compound  space group  method  density of states N(E) averaged over approximately EF ± 0.2 eV [states/eV per atom]  average Fermi velocity [10⁵ m/s]
B2 LaMg  Pm-3m, #221  DFT (PBE)  1.051  3.431